AlB3N4 (P-43m, #215), +1.5% axial strain in the [111] direction by GFN1-xTB (tight binding) → strain energy 2.523 meV atom⁻¹, σ (uniaxial, tension positive) 7.422 GPa
Mg2RbCsCl6 (P-6m2, #187) by MACE-MPA-0 (machine-learned potential) → atomic volume 29 Å^3/atom
Cu3Ru2 (R-3m, #166), -1.5% biaxial (0001) strain at constant perpendicular cell length by PBE → average DOS within approximately ±0.2 eV of the Fermi level 0.754 states/eV per atom
TaSe2, 2D slab by vdW-DF2 (remark: without LO-TO splitting) → ω_max(Γ) 230 1/cm
ZnC2S4 (P21/c, #14), -0.5% axial strain in the [001] direction by r2SCAN+D3(BJ) → atomic volume 18 Å^3/atom
AlB2Sb3 (Cmcm, #63) by PET-MAD-S 1.6 (machine-learned potential) (remark: doubtful: it includes the strain energy of another functional's geometry) → ΔHf 0.7 eV/atom
Ga3AlP4 (Amm2) by rSCAN → orientationally averaged effective hole mass (harmonic average) 0.254 m₀
IrRu5 (R32, #155) by PBEsol → softest optical mode frequency at q = 0 (negative if unstable) 161.3 1/cm
HfNbCN (P3m1) by r²SCAN → atomic volume 11 Å^3/atom
Ru2NiSi6 (P-3m1) by PET-OMat-S (machine-learned potential) → ΔHf -0.3 eV/atom
zinc-blende AlAs, -2% isotropic strain within the (001) plane by PBE → strain energy 6.634 meV atom⁻¹, avg. in-plane stress (+ = tension) -2.287 GPa
Zn5MgO6 (R3, #146), +3% isotropic strain within the (10-10) plane by MACE-MPA-0+D3(BJ) (machine-learned potential) → atomic volume 12 Å^3/atom
SnRuSr2O6 (P4/mmm, #123) by MACE-MPA-0 (machine-learned potential) (remark: not the ground state) → K0 152 GPa
Se (P3121, #152), +1.5% [11-20]/[1-100] shear strain by PET-OMat-S+D3(BJ) (machine-learned potential) → strain energy 0.201 meV atom⁻¹, shearing stress 0.175 GPa
Sr2GeVO6 (P-3m1) by BLYP → magnetic moment per atom 0.1 μB per atom
Ni4PtFe (P3m1, #156), +0.5% isotropic strain within the (0001) plane by PBEsol → unit-cell edge length a 2.573 Å, c-axis lattice parameter 12.19 Å, density 11.54 g cm⁻³, ⟨dNN⟩ 2.463 Å, minimum distance from Ni to its nearest neighbors 2.430 Å, longest center-to-vertex distance in the Ni coordination polyhedron 2.664 Å